DFT results

Calculations on a neutral O vacancy in C5O3Ti8 [R-3m] (32-atom cell, chemical potentials of the pure elements) with DFT (PBEsol) yield a defect formation enthalpy ΔHf of 4.78 eV.

With BEEF-vdW, we obtain for Zn on the In site in Hf5In2Nb [C2/m] (1-in-8 replacement) (remark: doubtful: it includes the strain energy of another functional's geometry) a substitution energy of 0.17 eV.

Calculations on a (010)-oriented surface of RbSb [P21/c] (thickness t = 7.2 Å) with r2SCAN meta-GGA yield an ionisation energy of 2.94 eV.

With DFT (PBEsol), we obtain for WRhPt [Imm2] a N(E) within ~0.2 eV of EF of 0.583 states/eV per atom and a mean magnitude of the group velocity on the Fermi surface of 5.756 10⁵ m/s.

Calculations on In on the Ag site (next to 5 Ag and 5 Sc) in Ag3AuSc2 [P4mm] (1-in-12 replacement) with r2SCAN+rVV10 yield a N(E) within ~0.4 eV of EF of 0.314 states/eV per atom.

With r2SCAN meta-GGA, we obtain for a neutral vanadium vacancy (site 3 of 7) in Mo3V13 [Amm2] (calculated in a cell of 32 atoms) an average outward movement of the atoms coordinating the defect site of -0.032 angstrom and a largest host-atom relaxation distance of 0.139 angstrom.

Calculations on Ta on the Ga site in GaS [R-3m] (1-in-14 replacement) with rVV10 yield a total spin moment ms of the cell of 2 μB and a maximum spin magnetic moment on a single atom of 0.865 μB.

With PET-OMat-S (machine-learned potential), we obtain for a neutral Ir interstitial in Ir3RhSi4 [Pm] (32-atom cell, from the pure elements) (remark: doubtful: a label or description may not fit the structure that was computed) a defect formation enthalpy ΔHf of 2.73 eV.

Calculations on CuScSe4Zr [Imma] with HSE06 hybrid DFT yield a theoretical widest band gap in the vicinity of the Fermi level of 0.423 eV and a theoretical ε(lowest unoccupied) − ε(highest occupied) of 0.423 eV.

Calculations on Pt8V [I4/mmm] with OFR2 yield a N(E) within ~0.4 eV of EF of 1.014 states/eV per atom.

With r2SCAN meta-GGA, we obtain for a neutral Mg vacancy (site 2 of 3) in SrMg5 [P4/mmm] (54-atom cell) a N(E) within ~0.4 eV of EF of 0.471 states/eV per atom.

With r2SCAN+rVV10, we obtain for Mn substituting for Pb (3-fold site) in Pb3O4 [P42/mbc] (1 in 12) (remark: doubtful: the moment doesn't fit the electron count, so bands are partly filled on this k-mesh) a total spin moment ms of the cell of 3.5 μB and a maximum spin magnetic moment on a single atom of 3.214 μB.

With BEEF-vdW, we obtain for a neutral Se vacancy (next to 1 Cd, 1 Mg and 2 Zn) in ordered Mg0.25Cd0.5Zn0.25Se [Pm] (32-atom cell, chemical potentials of the pure elements) (remark: doubtful: it includes the strain energy of another functional's geometry) a defect formation enthalpy ΔHf of 2.82 eV.

With r2SCAN+D3(BJ), we obtain for Ca on the Sc site in 2H-CuO2Sc [P63/mmc] (1-in-8 replacement) a total spin moment ms of the cell of 1 μB and a maximum spin magnetic moment on a single atom of 0.126 μB.

Calculations on In3Te8Y3Zr [R-3m] with PET-MAD-S 1.6 (machine-learned potential) yield a Voigt–Reuss–Hill shear modulus of 20.63 GPa, a Hill-averaged Young's modulus of 50.02 GPa, a second-order elastic constant C11 of 58.22 GPa, a second-order elastic constant C12 of 13.47 GPa, a second-order elastic constant C13 of 16.83 GPa and a second-order elastic constant C33 of 50.40 GPa.

With r2SCAN meta-GGA, we obtain for As6B3GaIn6P4 [C2] (remark: doubtful: the gap is so narrow that the bands may be inverted) an average electron effective mass of 0.14 m_0.

With r2SCAN+D3(BJ), we obtain for a neutral Pb vacancy in Br2CdI2Pb [C2/m] (calculated in a cell of 36 atoms) (remark: doubtful: the moment doesn't fit the electron count, so bands are partly filled on this k-mesh) a total spin moment ms of the cell of 1.761 μB and a maximum spin magnetic moment on a single atom of 0.105 μB.

Calculations on La4Br5Cl [C2/m] with TM yield a N(E) within ~0.4 eV of EF of 0.532 states/eV per atom.

With r2SCAN meta-GGA, we obtain for SrAuZn [Pnma] a ρ_calc of 8.190 g cm⁻³, a ⟨dNN⟩ of 2.870 angstrom, a lattice parameter a of 7.716 angstrom, a unit-cell edge length b of 4.657 angstrom, a c-axis lattice parameter of 7.897 angstrom and a mean interatomic distance between gold and its 4 nearest neighbouring atoms of 2.772 angstrom.

Calculations on Cd on the In site (site 3 of 5) in AlAsIn5N5 [P1] (1-in-10 replacement) with DFT (PBEsol) yield a substitution energy of 0.76 eV.

Calculations on the (001) surface of Ba2VO4 [I4/mmm] (19.9 Å film) with DFT-LDA yield a net magnetic moment μ of 0.10 Bohr magnetons per atom.

Calculations on the (110) surface of Pd3Se [Cmcm] (9.1 Å film) with DFT (PBEsol) yield a work function φ of 4.98 eV.

With HSE06 hybrid DFT, we obtain for Ga2SSe2 [Imm2] a theoretical widest band gap in the vicinity of the Fermi level of 2.461 eV and a theoretical ε(lowest unoccupied) − ε(highest occupied) of 2.461 eV.

Calculations on a neutral Co vacancy in Co2Rh7 [P-31m] (calculated in a cell of 27 atoms) with r2SCAN meta-GGA (remark: not the ground state) yield an average outward movement of the atoms coordinating the defect site of -0.003 angstrom and a largest host-atom relaxation distance of 0.044 angstrom.

Calculations on Ni2O8SrV2 [R-3] with r2SCAN meta-GGA yield a maximum spin magnetic moment on a single atom of 1.622 μB.

With r2SCAN meta-GGA, we obtain for CsFrKNbO4 [I-4] (remark: doubtful) a hole conductivity effective mass (directional harmonic mean) of 5.556 m_0.

With HSE06 hybrid DFT, we obtain for Zn substituting for Mo in A15 Mo3Pt [Pm-3n] (1 in 24) a N(E) within ~0.4 eV of EF of 0.702 states/eV per atom.

Calculations on Fe5Ir [P4/mmm] with DFT (PBEsol) yield a transverse sound velocity vt of the polycrystalline aggregate of 3.025 km/s and an elastic-constant Debye temperature TD of 444.8 K.

Calculations on a (10-10)-oriented surface of MgN2V [R-3m] (thickness t = 6.7 Å) with r2SCAN meta-GGA (remark: doubtful) yield a maximum spin magnetic moment on a single atom of 1.255 μB.

With DFT (PBEsol), we obtain for Bi on the P site in chalcopyrite CdGeP2 [I-42d] (1-in-16 replacement) a substitution energy of 1.11 eV.

Calculations on Ga on the Ge site (next to 3 Ir and 6 Mg) in GeIrMg [P-62m] (1-in-9 replacement) with MS-PBEl (remark: doubtful: it includes the strain energy of another functional's geometry) yield a substitution energy of 0.14 eV.

Calculations on C on the B site in AlB2Mg2Rh5 [P4/mbm] (1-in-8 replacement) with SevenNet-l3i5 (machine-learned potential) yield a substitution energy of 2.04 eV.